DFT results

| formula | system | theory | remark | initial-state Ga 1s core-level binding energy shift relative to the Ga average in the defect-free film [eV] | Ga 1s binding energy shift without final-state effects, relative to the same atom in the absence of the defect [eV] |
|---|---|---|---|---|---|
| reduced-density amorphous InGaZnO4 (ρ = 4.75 g cm⁻³) | Ga atom (bonded to 4 O; 2.78 Å from the defect) at an O vacancy holding two H (charge +2; as one H on metal and a hydroxyl; the missing O was bonded to 1 Ga and 2 Zn; nearest metals Ga at 1.8 Å, Zn at 2.5 Å, Zn at 2.8 Å, In at 3.1 Å and Ga at 3.7 Å) | r²SCAN | not checked against measurements; a learned potential made the glass; without the cell's charged background, about 0.2 eV higher per unit of positive charge; with the core hole its sign may differ | 0.00 | 0.22 |